First-principles data

1. hexagonal zirconium ruthenium telluride Zr6RuTe2 (space group P-62m, #189): r²SCAN surface energy of the lowest termination of the easiest face 0.62 J/m², work function of the lowest termination of the easiest face 4.77 eV
2. rhombohedral strontium nickel boride Sr2Ni9B6 (space group R-3c, #167): r²SCAN surface energy of the lowest termination of the easiest face 1.02 J/m²
3. CsHf2OTe2 (space group P4/mmm): r²SCAN+rVV10 surface energy of the lowest termination of the easiest face 0.35 J/m²
4. hexagonal B6SiTi4 (space group P-6m2, #187), element: Si: r²SCAN surface energy of the lowest termination of the easiest face 2.64 J/m², work function of the lowest termination of the easiest face 5.06 eV, share of Si in the easiest face as seen from above 87 %
5. tetragonal TiCuAg2 intermetallic (space group P4/nmm, #129): r²SCAN surface energy of the lowest termination of the easiest face 1.01 J/m²
6. CaMo4Ru45Os6 (space group P-6m2): r²SCAN surface energy of the lowest termination of the easiest face 0.97 J/m², work function of the lowest termination of the easiest face 1.99 eV
7. orthorhombic vanadium carbide V4C3 (space group Cmmm, #65): r²SCAN surface energy of the lowest termination of the easiest face 1.69 J/m², work function of the lowest termination of the easiest face 4.15 eV
8. trigonal lanthanum beryllium silicide La2Be29Si4 (space group P321, #150), element: Si: r²SCAN surface energy of the lowest termination of the easiest face 1.11 J/m², work function of the lowest termination of the easiest face 4.81 eV, share of Si in the easiest face as seen from above 87 %
9. tetragonal zinc gallium oxide Zn3GaO4 (space group I-42m, #121): r²SCAN surface energy of the lowest termination of the easiest face 0.57 J/m², work function of the lowest termination of the easiest face 3.42 eV
10. BaNbCN (space group P4/nmm): r²SCAN surface energy of the lowest termination of the easiest face 0.38 J/m², work function of the lowest termination of the easiest face 1.91 eV
11. orthorhombic yttrium niobium nitride Y3NbN4 (space group Cmmm, #65): r²SCAN surface energy of the lowest termination of the easiest face 1.02 J/m², work function of the lowest termination of the easiest face 1.78 eV
12. monoclinic yttrium hafnium nitride Y3Hf2N5 (space group C2/m, #12): r²SCAN surface energy of the lowest termination of the easiest face 1.34 J/m², work function of the lowest termination of the easiest face 1.54 eV
13. L12 Fe3Pt, element: Pt: r²SCAN surface energy of the lowest termination of the easiest face 1.71 J/m², work function of the lowest termination of the easiest face 5.03 eV, share of Pt in the easiest face as seen from above 62 %
14. tetragonal RaCu9Al4 intermetallic (space group I4/mcm, #140): r²SCAN surface energy of the lowest termination of the easiest face 0.52 J/m², work function of the lowest termination of the easiest face 2.04 eV
15. K2Sc6Te9 (space group P63/mcm): r²SCAN+rVV10 surface energy of the lowest termination of the easiest face 0.29 J/m², work function of the lowest termination of the easiest face 2.54 eV
16. BaYGaTaN3 (space group P21/m): r²SCAN surface energy of the lowest termination of the easiest face 0.44 J/m²